Ag substituting for Ni (12-fold site) in Ni5InP in P4/mmm (1 in 20) was studied in r²SCAN+rVV10, where its substitution energy equals 0.85 eV.
Within PET-OMAD-S (machine-learned potential), a neutral Bi vacancy in Bi3Se3O in P63/m (28-atom cell, from the pure elements) is found to have a defect formation energy of 0.02 eV.
monoclinic Cs$_{2}$PuO$_{2}$Cl$_{4}$ (001) in No. 12 (slab thickness = 5.9 Å) was studied in PBEsol+SOC, where its ionization potential equals 5.62 eV.
The (10$\bar{1}$1) face of rhombohedral Mo$_{6}$Ni$_{7}$ intermetallic in No. 166 (slab thickness = 12.1 Å) was studied in r²SCAN+rVV10, where its surface energy equals 3.32 J/m².
Within DFT-r2SCAN, tetragonal yttrium scandium telluride Y$_{2}$ScTe$_{2}$ (100) in No. 127 (slab thickness = 12.0 Å) is found to have a density of states within about 0.2 eV of the Fermi level of 1.000 states/eV per atom.
monoclinic ZnCdGe$_{2}$N$_{4}$ in No. 7 was studied in DFT-HSE06, where its energy of mixing from ZnGeN2 and CdGeN2 in the Pna21 structure equals 16.30 meV/atom.
Within DFT-r2SCAN, the (11$\bar{2}$0) face of rhombohedral BaNiGa$_{2}$ intermetallic in No. 166 (slab thickness = 8.3 Å) is found to have a calculated band gap of 0.00 eV.
Neutral carbon in an interstitial position ($\mathrm{C_{i}}$) in cubic MgRh$_{2}$Al intermetallic in No. 225 (vs. pure elements, 32 atoms/cell) was studied in DFT-PBEsol, where its defect formation energy equals 2.72 eV.